First-principles data

TaP (001)/CaMoO$_{4}$ (001) Schottky contact
functional: r2SCAN+rVV10 with HSE06 band edges
remark: this method failed a lab check: a barrier's change between two metals on one substrate
φ$_{Bn}$: 0.39 eV
φ$_{Bp}$: 4.43 eV

1L α-In$_{2}$Se$_{3}$ (tetrahedral In down) on an As (0001) electrode
functional: r2SCAN+rVV10 with HSE06 band edges
remark: this method failed a lab check: a barrier's change between two contacts, against spectra
φ$_{Bn}$: 0.716 eV
φ$_{Bp}$: 0.821 eV